First-principles data

Compound & Space group & System & Method & Largest shift of a host atom [Å] \\
\hline
In2GaTe3 & P-3m1, No. 164 & point defect N_i×, 24-atom cell & DFT-r2SCAN & 0.864 \\
Co2NiSi6 & P-3m1, No. 164 & point defect V_Si× (next to 4 Co), 36-atom cell & DFT-PBEsol & 0.125 \\
LiC & Immm, No. 71 & point defect H_i×, under -1.2% of biaxial strain in the (001) plane, 32-atom cell & DFT-PBEsol & 0.130 \\
TiSn2S3Se3 & P3m1, No. 156 & point defect O_i×, 36-atom cell & PBE+D3(BJ) & 0.382 \\
fluorite-type barium dichloride & - & point defect Cu_i×, 24-atom cell & DFT-PBE & 0.083 \\
2H-molybdenum(IV) telluride & P63/mmc, No. 194 & point defect H_i×, 24-atom cell & rev-vdW-DF2 & 0.083 \\
C (carbon) & Fd-3m, No. 227 & point defect C_i×, 54-atom cell & DFT-r2SCAN & 0.629 \\
GeSi5C6 & P3m1, No. 156 & point defect Cu_i×, 48-atom cell & DFT-PBE & 0.117 \\
HfZrO4 & I41/a & neutral O vacancy, 24-atom cell & DFT-PBEsol & 0.166 \\
ZnZr2 & I4/mmm & neutral N interstitial, 27-atom cell & DFT (LDA) & 0.113 \\
ScInAl2O6 & P-3m1, No. 164 & point defect Al_i×, 30-atom cell & DFT-PBEsol & 0.323 \\
Ge2Sc2Te5 & P-3m1, No. 164 & point defect Te_i×, 36-atom cell & rVV10 & 0.283 \\